At the r2SCAN meta-GGA level, PtCuF4 (Immm) shows a density of electronic states g(E) within roughly 0.2 eV on either side of the Fermi level of 0.257 states/eV per atom, a spin polarisation near the Fermi level of -81.72 % and a maximum spin magnetic moment on a single atom of 0.573 Bohr magnetons.
At the r2SCAN meta-GGA level, chalcopyrite zinc silicon phosphide (-1.6% biaxial strain in the (001) plane) shows a computed minimum vertical band gap of 1.728 eV. In experiments on unstrained ZnSiP2 (I-42d), the smallest direct gap is 2.96 eV (300 K, electroreflectance).
According to HSE06 hybrid DFT, Ga4AlNP4 (R3m, #160) (-4.5% biaxial strain in the (0001) plane, other dimensions held) has a computed band-gap energy of 0.79 eV.
According to HSEsol, Pb5S2SeTe2 (I4mm, #107) (+0.8% biaxial strain in the (110) plane) has a computed band-gap energy of 0.91 eV.
According to r2SCAN meta-GGA, InPd4Sn (Cmmm, #65) has a formation energy of -0.48 eV atom⁻¹.
At the DFT (PBEsol) level, InIr2B (Cmcm, #63) (+0.5% uniaxial strain along [010]) (remark: doubtful: the average over energy may be far from the value at the Fermi level itself, and can even change the other way) shows a density of electronic states g(E) within roughly 0.2 eV on either side of the Fermi level of 0.312 states/eV per atom.
According to r2SCAN meta-GGA, Al4PAsSb2 (I-42m, #121) has a formation energy of -0.42 eV atom⁻¹.
According to DFT (PBEsol), AgCo2S4 (Fd-3m, #227) (at 7.5 GPa) has a density of electronic states g(E) within roughly 0.4 eV on either side of the Fermi level of 0.468 states/eV per atom.